Simulation summary

AlNi₈Zr₃ (R3m, no. 160) by r2SCAN meta-GGA -> total magnetic moment per atom 0.04 μ_B/atom
AlCo₆Hf₅ (Immm, no. 71) by r2SCAN meta-GGA -> total magnetic moment per atom 0.42 μ_B/atom
Co3Ru (P63/mmc) by r2SCAN meta-GGA -> total magnetic moment per atom 1.63 μ_B/atom
CoFr₂O₃ (Cmcm, no. 63) by r²SCAN+U -> total magnetic moment per atom 0.00 μ_B/atom
Ca2MoO4 (Pbca) by r²SCAN+U -> total magnetic moment per atom 0.00 μ_B/atom
RbMnICl2 (P21/m) by r²SCAN+U+rVV10 -> total magnetic moment per atom 0.00 μ_B/atom
CuFeAsO6 (C2/c) by r²SCAN+U -> total magnetic moment per atom 0.00 μ_B/atom
NaO₁₂Pu₃Rb₂ (R3̄m, no. 166) by r2SCAN meta-GGA -> total magnetic moment per atom 0.06 μ_B/atom
Bi₅La₈Si (I4̄, no. 82) by r²SCAN+rVV10 -> total magnetic moment per atom 0.29 μ_B/atom
Cl₄F₂K₂V (C2/m, no. 12) by r²SCAN+U -> total magnetic moment per atom 0.00 μ_B/atom
Bi₂CaIrO₈ (Cmmm, no. 65) by r2SCAN meta-GGA -> total magnetic moment per atom 0.00 μ_B/atom
CoPdPt₄ (P4/mmm, no. 123) by r2SCAN meta-GGA -> total magnetic moment per atom 0.61 μ_B/atom